DFT results

DFT-PBEsol predicts that V3Ru2 [P4/mmm] has an a of 2.954 Å, a unit cell dimension c of 14.90 Å, a theoretical density of 9.063 g/cc and a ⟨d_NN⟩ of 2.549 Å.

DFT-HSE06 gives cubic Au1 Ru4 Ta1 [F4̄3m] (remark: without LO-TO splitting) a highest optical phonon frequency at Γ of 319 cm^-1.

MACE-MPA-0 (machine-learned potential) predicts that rhombohedral C2 Y3 [R3̄m] has an elastic stiffness constant C11 of 149.7 GPa, an elastic stiffness constant C12 of 52.89 GPa, an elastic stiffness constant C13 of 12.24 GPa, an elastic stiffness constant C33 of 124.0 GPa and an elastic stiffness constant C44 of -1.10 GPa.

PET-OMat-S (machine-learned potential) gives trigonal Ba6 Ni1 Zn1 [P3̄1c] a bulk modulus B of 11 GPa.

DFT-PBEsol predicts that orthorhombic B2 Ni2 Pd1 Ru1 [Fmm2] (-2.4% (010) biaxial strain) has a volume of 9.7 Å³/atom.

MACE-MPA-0 (machine-learned potential) gives hexagonal Al3 Mn1 Pb2 Y3 [P6̄2m] an arithmetic mean of the Voigt and Reuss shear moduli of 38.76 GPa, a Hill-averaged Young's modulus of 97.94 GPa, an elastic stiffness constant C11 of 104.0 GPa, an elastic stiffness constant C12 of 52.42 GPa, an elastic stiffness constant C13 of 44.41 GPa and an elastic stiffness constant C33 of 132.1 GPa.

PET-MAD-S 1.6+D3(BJ) (machine-learned potential) gives monoclinic B1 Ba1 S4 Y1 [C2/m] a lowest Γ-point phonon frequency excluding acoustic modes (imaginary reported as negative) of -44.45 cm^-1.

DFT-PBEsol predicts that CrPt2In [P4/mmm] (+1.2% biaxial strain in the (001) plane) has a net magnetization of 0.00 μB/atom.

DFT-HSE06 predicts that CsLiZrF6 [P312] (+3% biaxial strain in the (0001) plane, other dimensions held) has an electron effective mass m* of 0.66 m_e.

DFT-r2SCAN predicts that monoclinic Au5 Cr1 [C2/m] (-2% uniaxial strain parallel to [001]) has a DOS within ~0.4 eV of E_F of 0.346 states/eV per atom and a maximum local spin moment of 3.884 μB.

DFT-PBEsol gives tetragonal Co1 Pt1 Ti6 [I4/mmm] a volume of 15.2 Å³/atom.

DFT-PBEsol predicts that WCoFe6 [Fmmm] (remark: doubtful) has an a of 4.933 Å, a unit cell dimension b of 7.003 Å, a unit cell dimension c of 9.967 Å, a theoretical density of 11.15 g/cc and a ⟨d_NN⟩ of 2.377 Å.

DFT-PBEsol gives orthorhombic Ga2 Te3 [Fddd] a formation enthalpy of -0.14 eV atom⁻¹. As measured, Ga2 Te3 (α, F-43m) has a formation enthalpy of -239 kJ/mol.

DFT-PBEsol gives hexagonal As1 U1 [P6₃/mmc] (starting model isostructural with NiAs) a theoretical density of 11.08 g/cc, a ⟨d_NN⟩ of 2.871 Å, an a of 4.209 Å, a unit cell dimension c of 6.114 Å and a smallest separation between any uranium atom and another atom of 2.871 Å. As measured, As1 U1 (face-centred cubic, Fm-3m) has a density of 10.77 g/cm³.

DFT (LDA) gives tetragonal B1 H2 N1 [P4₃2₁2] (pressurized to 1.5 GPa) an electron effective mass m* of 1.35 m_e.

TASK gives rhombohedral As1 I1 Sr2 [R3̄m] an electron effective mass m* of 0.46 m_e.

MACE-MPA-0 (machine-learned potential) predicts that rhombohedral Be1 Cd3 S2 Te2 [R3m] has a formation enthalpy of -0.52 eV atom⁻¹.

DFT (LDA) gives orthorhombic K2 Li1 P1 [Cmcm] a calculated smallest valence-to-conduction band gap at the same k-point of 1.069 eV.

DFT-PBEsol predicts that monoclinic Ag3 O1 P1 Se3 [Cm] has a volume of 22.0 Å³/atom.

SevenNet-l3i5 (machine-learned potential) gives CrPdAu6 [C2/m] (remark: without LO-TO splitting) a highest optical phonon frequency at Γ of 154 cm^-1.

DFT-PBEsol predicts that Cr2Mn [C2/m] (-3% biaxial strain in the (010) plane) has a DOS within ~0.2 eV of E_F of 1.196 states/eV per atom, an energy relative to the unstrained structure of 34.66 meV/atom and an avg. in-plane stress (+ = tension) of -17.34 GPa.

DFT-PBEsol predicts that tetragonal Fe1 Ge2 Mn1 [P4/mmm] has a DOS within ~0.2 eV of E_F of 0.776 states/eV per atom, a Fermi velocity averaged over the Fermi surface of 2.960 10⁵ m/s, a degree of spin polarisation around E_F of -47.40 %, an arithmetic mean of the Voigt and Reuss shear moduli of 51.44 GPa, a Hill-averaged Young's modulus of 141.5 GPa and an elastic stiffness constant C11 of 243.0 GPa.

rSCAN gives a 2D sheet of Mo1 Re1 S4 a work function of 4.62 eV.

MS0 gives rhombohedral Ce1 I2 O1 [R3m] a harmonic average of the effective mass of holes over crystal directions of 0.554 m_e.

DFT (LDA) predicts that chalcopyrite AgAlSe2 [I-42d] has an electron effective mass m* of 0.12 m_e.

r2SCAN+D3(BJ) gives trigonal S3 Se1 Ti1 W1 [P3m1] (constrained to the NbWS₃Se lattice) an elastic stiffness constant C33 of 47.35 GPa, an elastic stiffness constant C44 of 9.86 GPa and a ν_H of 0.250.

v2-sregTM predicts that LaNi4Al [Cmmm] has a DOS within ~0.2 eV of E_F of 0.471 states/eV per atom.

PET-OMat-S (machine-learned potential) gives Pd12AuIn3 [P4/mmm] a formation enthalpy of -0.35 eV atom⁻¹.

DFT-PBEsol predicts that orthorhombic Pb2 S1 Se2 Sn1 [Imm2] has a bulk modulus B of 55 GPa.

HSE06+D3 gives trigonal Pt2 S3 Se3 Ti1 [P3m1] (+1.6% (0001) biaxial strain) a calculated smallest valence-to-conduction band gap at the same k-point of 0.774 eV, an energy relative to the unstrained structure of 5.729 meV/atom and an avg. in-plane stress (+ = tension) of 2.809 GPa.

DFT-r2SCAN gives tetragonal As1 Ba1 Pt2 [I4̄2d] an a of 5.230 Å, a unit cell dimension c of 16.17 Å, a theoretical density of 9.047 g/cc and a ⟨d_NN⟩ of 2.679 Å.

DFT-r2SCAN gives monoclinic Hf1 In2 Ru8 Sc5 [P2/m] a DOS within ~0.4 eV of E_F of 0.753 states/eV per atom, an arithmetic mean of the Voigt and Reuss shear moduli of 74.12 GPa, a Hill-averaged Young's modulus of 193.6 GPa, a ν_H of 0.306, a longitudinal acoustic velocity (polycrystalline average) of 5.388 km s⁻¹ and a v_t (polycrystal) of 2.848 km s⁻¹.